Calculated properties

According to rev-vdW-DF2, Ti(NMe2)4 adsorbed on bare Mo(110) (coverage 0.89 per nm², intact) has a shortest adsorbate–surface Ti–Mo distance of 2.86 Å.